Computed values

According to r2SCAN+rVV10, a surface O atom (bonded to 2 H and Hf; donating an H bond to O; 1.1 Å below the adsorbate-free surface's top heavy atom) beside reacted MoOCl4 (split into Cl3MoO (on O) and Cl (on Hf)) on a-HfO2 with OH coverage of 6.7 nm⁻² (coverage 0.84 per nm²) (remark: one small patch, and a learned potential made the glass; other products may be lower) has a length of the shortest oxygen–hydrogen bond of 0.96 Å, a maximum O–H bond length of 1.02 Å, a d(O–Hf) of 2.20 Å and a r(H···O) as hydrogen-bond donor of 1.49 Å.
According to r2SCAN+rVV10, an O atom (in H2O, which has no bond to the surface; bonded to 2 H; donating an H bond to O) of reacted H2O2 (split into O (on Si) and H2O (with no bond to the surface)) on Si(100)-(2×1), with one H on each dimer atom (coverage 0.85 per nm²) (remark: other products may be lower) has a length of the shortest oxygen–hydrogen bond of 0.96 Å, a maximum O–H bond length of 0.97 Å, a r(H···O) as hydrogen-bond donor of 1.96 Å and a height z (z = 0 at the top heavy atom of the adsorbate-free surface) of 2.7 Å.
According to r2SCAN+rVV10, an O atom (in a molecule with no bond to the surface; bonded to 2 H; accepting an H bond from O, donating an H bond to O) of intact adsorbed H2O on a-SiO2 with OH coverage of 4.1 nm⁻² (coverage 0.69 per nm²) (remark: one small patch, and a learned potential made the glass; the surface is metastable, as it has a lower form) has a length of the shortest oxygen–hydrogen bond of 0.96 Å, a maximum O–H bond length of 0.97 Å, a H···A contact length of the accepted hydrogen bond (D = O) of 1.63 Å, a r(H···O) as hydrogen-bond donor of 1.89 Å and a height z (z = 0 at the top heavy atom of the adsorbate-free surface) of -0.6 Å.
According to r2SCAN+rVV10, a surface O atom (bonded to 2 H and 2 Al; donating an H bond to Br, donating 2 H bonds to O; level with the adsorbate-free surface's top heavy atom) beside reacted HBr (split into Br (with no bond to the surface) and H (on O)) on hydroxylated (0001) surface of α-Al2O3 with a bridging OH density of 15.3 nm⁻² (coverage 0.73 per nm²) (remark: other products may be lower) has a length of the shortest oxygen–hydrogen bond of 0.99 Å, a maximum O–H bond length of 1.04 Å, a length of the shortest oxygen–aluminum bond of 1.90 Å, a maximum O–Al bond length of 2.11 Å, a minimum hydrogen–acceptor distance in hydrogen bonds donated to oxygen of 1.97 Å and a r(H···Br) as hydrogen-bond donor of 1.94 Å.